Simulation summary

Hf3Te2 (I4/mmm), point defect B_{Te}, dopant: B, 25% | r²SCAN+rVV10 | lattice constant a 3.578 Å | lattice constant c 18.21 Å | mean distance from the doped site to its 5 nearest neighbours 2.476 Å | change in volume per atom -5.857 %
Ag12InSn3 (P4/mmm), point defect V_{Ag} (q = 0) (site 3 of 5), 32-atom supercell | vdW-DF | density of states within about 0.4 eV of the Fermi level 0.342 states/eV per atom
TiW2Mn, (110) film, thickness ~9 Å, Zr replacing the outermost Ti atoms | r²SCAN (remark: doubtful) | work function 4.44 eV
MoVS3Se (Pmm2), neutral Cu interstitial, 24-atom cell | rVV10 | density of states within about 0.4 eV of the Fermi level 0.475 states/eV per atom